Formula, Space group, Case, Method, Remark, Total energy minus that of the Cm configuration in which 67% of pairs are unlike [meV per atom]
TaNb2Se6H3, Cm, Cm order with 33% unlike pairs, rVV10, -, 0.381
triclinic Cu2CdGeSeS3, P1, "ordered, space group P1, 67% unlike pairs", MACE-MPA-0 (machine-learned potential), -, 15.24
monoclinic FeNb2S6, Cc, -, LDA, doubtful: it includes the strain energy of another functional's geometry, 52.22
triclinic MgCu2SiS2TeSe, P1, -, PBEsol, -, 14.45
Cd3AlGa2Bi3Te3, Cm, Cm order with 56% unlike pairs, HSE06, doubtful: it includes the strain energy of another functional's geometry, -0.109
triclinic MgCu2SiSSe3, P1, "ordered, space group P1, 67% unlike pairs", PBEsol, -, 12.47
CuHg2GaSe3S, P1, -, M06-SX, doubtful: it includes the strain energy of another functional's geometry, -14.29
monoclinic CdIn2SnAs3P, Cc, -, PBEsol+D3(BJ), doubtful: it includes the strain energy of another functional's geometry, 12.47